First-principles data

Task: estimate the PBE result for a neutral sodium-site vacancy (V_Na) in cubic NaAg2 (Fd-3m, No. 227) (supercell of 24 atoms).
Answer: density of states within about 0.4 eV of the Fermi level 0.288 states/eV per atom